Computed values

ωB97M-V//ωB97X-D3(BJ) gives the gas-phase dissociation LaH(NHMe)2⁺ (rearranged) → La(NHMe)2 + H⁺ (remark: not checked against measurements) a fragmentation energy at 0 K of 10.45 eV.

ωB97M-V//ωB97X-D3(BJ) predicts that the gas-phase dissociation TiCpF2⁻ → TiCpF + F⁻ (remark: not checked against measurements; a ground state's spin is unsure) has a fragmentation energy at 0 K of 3.37 eV.

ωB97M-V//ωB97X-D3(BJ) gives the gas-phase dissociation GeCl3(OMe)⁺ → GeCl3 + OCH3⁺ (rearranged) (remark: not checked against measurements) a fragmentation energy at 0 K of 0.49 eV.

ωB97M-V//ωB97X-D3(BJ) predicts that the gas-phase dissociation PCl2(NHMe)⁺ → PCl2 + NHMe⁺ (rearranged) (remark: not checked against measurements) has a fragmentation energy at 0 K of 0.44 eV.

ωB97M-V//ωB97X-D3(BJ) predicts that the gas-phase dissociation ZnEt(SH)⁺ → ZnEt + SH⁺ (remark: not checked against measurements) has a fragmentation energy at 0 K of 5.02 eV.

ωB97M-V//ωB97X-D3(BJ) gives the gas-phase dissociation MoCp2(OMe)⁻ → MoCp2⁻ + OCH3 (remark: not checked against measurements) a fragmentation energy at 0 K of 2.97 eV.

ωB97M-V//ωB97X-D3(BJ) predicts that the gas-phase dissociation Mo(iPrCp)2H2⁺ → Mo(iPrCp)2H + H⁺ (remark: not checked against measurements) has a fragmentation energy at 0 K of 10.30 eV.

ωB97M-V//ωB97X-D3(BJ) predicts that the gas-phase dissociation i-C3F7OCH3⁻ (in loosely held pieces) → (CF3)2CFOCH2 + H⁻ (parent molecule: heptafluoroisopropyl methyl ether) (remark: not checked against measurements) has a fragmentation energy at 0 K of 4.14 eV.

ωB97M-V//ωB97X-D3(BJ) gives bond cleavage in isolated WCl₅(OH₂)⁻ giving WCl₅⁻ + H₂O (remark: not checked against measurements) a fragmentation energy at 0 K of 0.60 eV.

ωB97M-V//ωB97X-D3(BJ) gives the gas-phase dissociation SnH2Ph⁻ → SnH2 + Ph⁻ (remark: not checked against measurements) a fragmentation energy at 0 K of 3.03 eV.

ωB97M-V//ωB97X-D3(BJ) gives the gas-phase dissociation InMe(SiMe3)⁺ → In(SiMe3)⁺ + CH3 (remark: not checked against measurements) a fragmentation energy at 0 K of 2.44 eV.

ωB97M-V//ωB97X-D3(BJ) predicts that the gas-phase reaction LiI⁻ → Li⁻ + I (remark: not checked against measurements) has a fragmentation energy at 0 K of 3.60 eV.